Computed values

When MgMoN2 in R-3m (on the lattice of MgTiN2) is calculated with r2SCAN meta-GGA, the mean NN distance is 2.132 angstrom and the Mo-site bond length averaged over the 6 nearest neighbours is 2.127 angstrom. We ran GGA-PBEsol on VAlO₃ in P6₃/mmc and found that its average volume per atom is 9.6 Å^3/atom.